1. a-In–Ga–Zn–O with cation ratio In:Ga:Zn = 1:3:2, hydroxyl's O at interstitial H (charge -1; with two electrons trapped on metals): LAK ΔSCF on r²SCAN geometries (remark: a learned potential made the glass; some sites may ionize in a larger cell; some sites include a lasting rearrangement of the glass; most sites are probably less stable than at charge +1) 1-standard-deviation spread of the O 1s XPS chemical shift over 21 sites 0.46 eV
2. melt-quenched amorphous InGaZnO4 (quench rate 3 K/ps), O atom (neighbours In at 2.09 Å (which has 4 O), In at 2.16 Å (6 O), In at 2.17 Å (6 O), In at 2.39 Å (6 O)), quenched structure 3, no defects: r2SCAN meta-GGA (remark: not checked against measurements; a learned potential made the glass) ΔEB(O 1s, initial state) with respect to the pristine-film O average -0.18 eV